[HSE06 on r²SCAN geometries] amorphous InGaZnO4 of low density (5.53 g/cm³), Zn atom (bonded to 4 O; 1.51 Å from the defect) at an O vacancy (charge +2; the missing O was bonded to 1 In, 1 Ga and 2 Zn; nearest metals Zn at 1.5 Å, Ga at 2.3 Å, In at 2.4 Å, Ga at 3.2 Å and Zn at 3.3 Å) (remark: such values missed their lab check; a learned potential made the glass): electric quadrupole interaction constant C_Q(⁶⁷Zn) = -17.8 MHz
[HSE06 on r²SCAN geometries] amorphous Ga-Zn-O with Ga:Zn = 1:1, Zn atom (bonded to 4 O; 2.99 Å from the defect) at interstitial H (charge +1; as a hydroxyl; nearest metals Zn at 2.4 Å, Ga at 2.4 Å, Zn at 2.4 Å, Ga at 2.6 Å and Zn at 3.0 Å) (remark: such values missed their lab check; a learned potential made the glass): electric quadrupole interaction constant C_Q(⁶⁷Zn) = 5.7 MHz
[r2SCAN] amorphous In-Zn-O with In:Zn = 1:2, Zn atom (bonded to 3 O at 1.85 to 1.91 Å), defect-free, melt-quenched sample 7 (remark: such values missed their lab check; a learned potential made the glass): electric quadrupole interaction constant C_Q(⁶⁷Zn) = 55.2 MHz, electric field gradient asymmetry parameter = 0.33
[LAK on r²SCAN geometries] amorphous In-Ga-Zn oxide (In:Ga:Zn = 4:2:3), Zn atom (bonded to 4 O; 2.89 Å from the defect) at an O vacancy with one H 3.4 Å away (charge -1; as H on metal; the missing O was bonded to 1 In, 1 Ga and 2 Zn; the metals nearest to the vacant site are In at 1.4 Å, In at 2.1 Å, In at 2.1 Å, Zn at 3.0 Å and Ga at 3.4 Å) (remark: such values missed their lab check; a learned potential made the glass; metals trap two of the electrons, and in HSE06 such forms are almost never as stable as charge +1): electric quadrupole interaction constant C_Q(⁶⁷Zn) = 37.8 MHz